With PBEsol, we obtain for a (001)-oriented pyrite PdSe$_2$ surface (d$_{slab}$ = 9.5 Å) a surface energy of 0.35 J/m2.

With PBEsol, we obtain for ordered Ge$_{0.5}$SiSn$_{0.5}$C in Cm, monoclinic a density of electronic states g(E) within roughly 0.4 eV on either side of the Fermi level of 0.233 states/eV per atom.

Calculations on a (110)-oriented NiCoFe$_2$ surface in P4/mmm, tetragonal (d$_{slab}$ = 8.1 Å) with PBEsol yield a work function φ of 4.87 eV.

Calculations on a neutral Te antisite on the In site in GaIn$_2$Te$_3$ in Immm, orthorhombic (relative to the pure elements, supercell of 30 atoms) with PBE yield a formation enthalpy of 0.92 eV.

With PBEsol, we obtain for SnCuAu$_2$ in P4mm, tetragonal a density of electronic states g(E) within roughly 0.2 eV on either side of the Fermi level of 0.291 states/eV per atom and an average band velocity magnitude at E$_F$ of 9.545 10⁵ m/s.

With PBEsol, we obtain for a neutral N vacancy in HfTaN2 in P-6m2 (36-atom cell, from the pure elements) a formation enthalpy of 3.34 eV.

With rVV10, we obtain for a neutral Mn vacancy defect (site 2 of 2) in MnSb$_2$Se$_4$ in P$\bar{1}$, triclinic (28 atoms per supercell) (remark: not the ground state) a density of electronic states g(E) within roughly 0.4 eV on either side of the Fermi level of 0.240 states/eV per atom, a total spin magnetic moment of the cell of 13 μB and a maximum spin magnetic moment on a single atom of 3.988 μB.

Calculations on InAlSbAs in Pmm2 with PBE yield a V/N of 29.6 Å³/atom.

With PBEsol, we obtain for Ca$_6$As$_3$Br$_2$Cl in P31m, trigonal a ρ of 3.022 g/cm³, a mean nearest-neighbour (NN) spacing of 2.850 angstrom, a unit cell dimension a of 7.509 angstrom, a length of lattice vector c of 7.433 angstrom, a mean bond length at the Cl site for 4-fold coordination of 2.935 angstrom and a mean bond length at the Br site for 4-fold coordination of 3.009 angstrom.

With PBE+D3, we obtain for the (110) surface of AgPS3 in C2/m (11.3 Å film) (remark: doubtful: it includes the strain energy of another functional's geometry) a surface energy of 0.18 J/m2.

Calculations on the (010) surface of Mg2Zn2STe3 in Cm (6.4 Å film) with PBEsol yield a mean nearest-neighbour (NN) spacing of 2.480 angstrom, a vertical distance between the film's topmost and bottommost nuclei of 4.873 angstrom and a closest atom–atom distance of 2.317 angstrom.

Calculations on a neutral Cd-on-Ga antisite in spinel CdGa2O4 in Fd-3m (28-atom cell, from the pure elements) with LDA (remark: doubtful: it includes the strain energy of another functional's geometry) yield a formation enthalpy of 3.79 eV.

With PBEsol, we obtain for a (110)-oriented HgY surface in Pm$\bar{3}$m, cubic (d$_{slab}$ = 7.8 Å) a work function φ of 3.75 eV.

Calculations on a (001)-oriented FeB-type HfSi surface (d$_{slab}$ = 5.2 Å) with PBEsol yield a density of electronic states g(E) within roughly 0.2 eV on either side of the Fermi level of 0.923 states/eV per atom.

Calculations on a (001)-oriented ε-FeSi surface (d$_{slab}$ = 15.6 Å) with r2SCAN+rVV10 (remark: doubtful) yield a work function φ of 4.65 eV.

Calculations on B on the Si site (site 1 of 2) in SnHfSi$_2$O$_8$ in I$\bar{4}$m2, tetragonal (B doping level: 25%) with r2SCAN yield a computed maximum gap around the Fermi energy of 2.659 eV and a computed energy gap between occupied and unoccupied states of 0.302 eV.